First-principles data

* Sr2BiGaS5 in Cmc21: HSE06 calculated electronic band gap 2.29 eV